Simulation summary

crystal	experimental value	method	lattice constant a [Å]	lattice constant c [Å]
sigma-phase AlTa2	a = 9.828, c = 5.232 Å (Nb2Al type)	revPBE+D3	9.801	5.145